Calculated properties

Compound, Space group, Method, Result
Ti3Cu4Si6, I4/mmm, DFT (r2SCAN), ε2 at 3 eV excluding the intraband (Drude) term 17; ε2 at 5 eV excluding the intraband (Drude) term 12
La3Ir4Al7, C2/m, DFT (r2SCAN), ε2 at 0.5 eV excluding the intraband (Drude) term 69; ε2 at 0.75 eV excluding the intraband (Drude) term 60; ε2 at 1 eV excluding the intraband (Drude) term 45; ε2 at 1.25 eV excluding the intraband (Drude) term 35; ε2 at 1.5 eV excluding the intraband (Drude) term 29; ε2 at 2 eV excluding the intraband (Drude) term 22
Sc4RhZnGa2, R-3m, DFT (r2SCAN), ε2 at 0.5 eV excluding the intraband (Drude) term 59; ε2 at 0.75 eV excluding the intraband (Drude) term 34; ε2 at 1 eV excluding the intraband (Drude) term 24; ε2 at 1.25 eV excluding the intraband (Drude) term 20; ε2 at 1.5 eV excluding the intraband (Drude) term 16; ε2 at 2 eV excluding the intraband (Drude) term 15
LaY2PdPt2Sn3, Amm2, DFT (r2SCAN), ε2 at 3 eV excluding the intraband (Drude) term 16; ε2 at 5 eV excluding the intraband (Drude) term 8.0